Computed values

amorphous SiO2 surface with an F coverage of 4.1 nm⁻², etch step (*O)3SiF + H(g) → (*O)2SiHF + *O• (H• breaking the Si-O back bond, from the Si side), 1.45 nm² cell, Si site starting with one 1.56 Å bond to F and 1.61, 1.62 and 1.63 Å bonds to O / r²SCAN+rVV10 (remark: this method missed its lab check on barriers; one patch of a glass that a learned potential made; one site of one small amorphous model; semilocal DFT tends to lower or remove radicals' barriers; the surface is metastable, as it has a lower form) / Ea from the adsorbed state 2.32 eV / relative energy of the transition state, with the separated reactants as zero 2.21 eV / reverse barrier 1.22 eV / highest overall barrier between any state and a later state on the energy profile 2.32 eV